compound	space group	system	method	remark	result
an N dangling bond (backed by two Si) with added Cl near the interface of nitrided SiO2 on Si(001)	-	2.0 Å into the amorphous SiO2 from interface 2	HISS	one site in one model; shallow levels aren't counted; a lower structure may be missing	most stable charge state over the full Si bandgap 0.00 e
reaction Al(Me-amd)(CH3)* → Al(Me-amd)* + CH3* on Al/Cu-terminated η2-CuAl(001) (axes b < c < a)	-	Me-amd: N,N'-dimethylacetamidinate	optB88-vdW//rev-vdW-DF2	this method puts whole depositions too far uphill	reaction energy at infinite separation of the adsorbed species 0.71 eV
cubic diamond (carbon)	-	O at a substitutional site paired with Mg at a substitutional site, charge +2, spin 1, about C3v symmetry, nucleus: O with 3 C at 1.58 Å and 1 Mg at 1.77 Å, part of the defect, 3.03 Å from the atom with the most spin	r²SCAN on HSE06 geometries	-	electric quadrupole interaction constant eQV_zz/h of O-17 11.9 MHz; atomic spin population (Voronoi partitioning) 0.003 electrons
hydroxylated wurtzite ZnO(0001), with 5.6 bridging OH per nm²	-	F atom (bonded to B) of intact adsorbed BF3, coverage 0.92 per nm²	r²SCAN ΔSCF on r²SCAN+rVV10 geometries	its lab check passed, but had no case like this; the slab has an unscreened polarization field; the slab's own field lowers the top's lines by roughly 0.2 eV against the substrate's; a bond of the surface opens	F 1s BE (vs. E_vac of the adsorbate-free surface, one-point calibration to experiment) 689.18 eV
dinickel silicide (Ni2Si)	No. 62	substitutional Hf on the Si site	RPBE on r²SCAN geometries	not checked against measurements	Hf impurity formation energy, referenced to bulk Hf and bulk Si 0.94 eV
ordered Hf0.5Zr0.5O2	No. 7	interstitial H atom paired with substitutional Al on the Zr site, polar orthorhombic phase, Hf and Zr in alternate (001) planes, charge +1, spin 1/2, about C1 symmetry, nucleus: Hf with 7 O at 2.05 to 2.27 Å, 2.11 Å from the atom with the most spin	DD-PBE0 on HSE06 geometries	a lower, rearranged state exists; the isotropic part lacks core polarization	¹⁷⁷Hf Fermi contact hyperfine interaction -13.1 MHz; ¹⁷⁷Hf dipolar HFC A_dip (A∥ = A_iso + 2A_dip) -0.35 MHz
pristine Al(111)	-	ordered monolayer of the carboxylic acid C12H24O2 (R-COOH → RCOO* + ½ H2, R = undecyl), molecular coverage 3.63 nm⁻², 1 per periodic cell	BEEF-vdW on rev-vdW-DF2 geometries	this kind of calculation missed its lab check; such changes were mostly too negative; a thicker slab binds a little more weakly	work function change upon coating -1.29 eV
indium zinc oxide (amorphous, 1 In per 5 Zn)	-	O atom (bonded to 2 In and 2 Zn; 2.80 Å from the defect) at an O vacancy holding two H (charge +2; as one H on metal and a hydroxyl; the missing O was bonded to 2 In and 2 Zn; nearest metals Zn at 1.9 Å, Zn at 1.9 Å, In at 2.6 Å, In at 2.9 Å and Zn at 3.3 Å)	DFT-r2SCAN	not checked against measurements; a learned potential made the glass; without the cell's charged background, about 0.2 eV higher per unit of positive charge; with the core hole its sign may differ	initial-state ΔBE(O 1s) vs. the O mean in the defect-free film 0.34 eV; O 1s binding energy shift in the initial-state approximation, relative to the same atom without the defect 0.38 eV
a-InGaZnO (In:Ga:Zn = 2:3:1)	-	O atom (bonded to 1 In and 2 Ga; 3.61 Å from the defect) at interstitial H (charge -1; as a hydroxyl; nearest metals Ga at 2.4 Å, Zn at 2.6 Å, In at 2.8 Å, Ga at 3.0 Å and Ga at 3.1 Å)	DFT-r2SCAN	such values missed their lab check; a learned potential made the glass; metals trap two of the electrons, and in HSE06 such forms are almost never as stable as charge +1; includes a lasting rearrangement of the glass	¹⁷O NMR quadrupolar coupling parameter C_Q 4.46 MHz; η_Q 0.22
amorphous SiO2 surface with 4.1 OH groups per nm²	-	band of the O-H stretch of OH bonded to Si (2 modes per cell) at the reacting site before the step O-H* + SiMe3(NEt2) → O-SiMe2(NEt2)* + CH4, 1.5 nm² supercell	DFT-PBEsol	not checked against measurements; one small patch, and a learned potential made the glass; rough, from few k-points	I_IR per cell (in-plane, x + y) 160 km/mol
bare α-Al2O3(0001)	-	surface O atom (bonded to 3 Al, and to W of the adsorbate; 0.2 Å below the adsorbate-free surface's top heavy atom; one of 2 alike) beside the adsorbed product of the step WF5* → WF4* + F* (earlier: WF6 dissociates at its bond to F), coverage 0.73 per nm²	r²SCAN+rVV10	the product may have lower forms	O-Al bond length (min) 1.85 Å; longest O-Al bond distance 1.99 Å; O(surface)-W(adsorbate) bond distance 2.08 Å
the reaction SiH3CH3* → CH3* + SiH3* on Si-terminated tetragonal MoSi2(112) precovered with 16.9 F per nm²	-	1.24 nm² cell	harmonic transition-state theory on r²SCAN+rVV10//rev-vdW-DF2	the same calculation in rev-vdW-DF2 missed its lab check on clean surfaces' barriers; the surface itself rearranges; the layer has a lower arrangement that the search missed; the layer rearranges into a higher form than its reference, and a lower one may exist; may include a further rebuilding of the surface	log10(k_1/s⁻¹), forward step, T = 200 °C -27.4; log10(k_1/s⁻¹), forward step, T = 300 °C -20.8; log10(k_1/s⁻¹), forward step, T = 400 °C -16.2